DFT results

At the RPA, on RPBE's structures level, a (001) slab of YNi<sub>2</sub>Ge<sub>2</sub> (yttrium nickel germanide) (I4/mmm) shows an adsorption energy of CO in the RPA of -0.55 eV.
According to the study of a defect (r²SCAN, against HSE06's band edges), Mg-site Cu in Ca<sub>2</sub>MgO<sub>3</sub> (calcium magnesium oxide) (P-3m1) has a defect's formation energy in mid-gap, under the growth that favours it of 0.53 eV and a defect's formation energy in mid-gap on its cheapest site, under the growth that favours it of 0.53 eV.
At the r2SCAN meta-GGA level, the (02-21) surface of Zn2Ni3SbO8 (C2/m) shows a surface energy of 1.47 J/m2.
According to r²SCAN+rVV10, a neutral Ga monovacancy in AgCdGaTe<sub>3</sub> (silver cadmium gallium telluride) (Cc) (gallium chemical potential at its upper limit) has a defect formation energy of 2.30 eV.
According to rev-vdW-DF2, Sb<sub>2</sub>SiSe<sub>4</sub> (R-3m) has a density of 5.54 g/cm³ and an energy above competing phases of 114 meV/atom.
At the derived from HSE06, and from the study of self-trapping (r²SCAN, with the carrier's self-interaction removed), with any spin-orbit correction level, barium yttrium oxide (BaY<sub>2</sub>O<sub>4</sub>) (Pnma) shows a computed band gap, with any spin-orbit shift, less the depth of the self-trapped hole's level of 3.23 eV.
At the r2SCAN meta-GGA level, Pb<sub>2</sub>CdTeO<sub>6</sub> (P2<sub>1</sub>/c) shows a shear modulus of 34 GPa and a Young's modulus of 90 GPa.
At the r²SCAN+U level, Cu<sub>2</sub>InO<sub>4</sub> (copper indium oxide) (I4<sub>1</sub>/a) shows a net moment of 0.00 μB/atom.